DFT results

- trigonal Au₃Ag₇In₂ (space group P3m1, no. 156), Li_Ag center (site 1 of 7), 1/28 substitution: r2SCAN DOS within ~0.4 eV of EF 0.306 states/eV per atom
- trigonal In₆P₄AsSb (space group P3m1, no. 156), Ge_As center, 1/4 substitution: mBEEF (remark: doubtful: the moment doesn't fit the electron count, so bands are partly filled on this k-mesh) net spin magnetic moment per cell 0.556 μB, maximum local spin moment 0.048 μB